Calculated properties

According to HSE, VRh3 [Pm-3m] (+1.5% uniaxial strain along [111]) has a lowest zone-centre optic mode frequency (negative when imaginary) of 91.81 cm⁻¹. At the PET-MAD-S 1.6 (machine-learned potential) level, CsNaAu₂F₈ [Imm2] shows a lowest zone-centre optic mode frequency (negative when imaginary) of -82.52 cm⁻¹.